First-principles data

Calculations on the Ni-S pair (Ni on Cu's site and S on Cu's site) in Cu (Fm-3m) (108-site supercell, 2.21 Å apart, on lattice sites 2.53 Å apart, sharing 4 host neighbours) with r2SCAN yield a local magnetic moment on Ni of 0.00 μB and a local magnetic moment on S of 0.00 μB.